Simulation summary

MS1 run on CN3NbZr3 (Pmm2, #25) finished: volume = 11.9 Å³/atom
HSE12s run on MnO6Sr2Te (Fm-3m, #225) (remark: not the ground state) finished: volume = 12.8 Å³/atom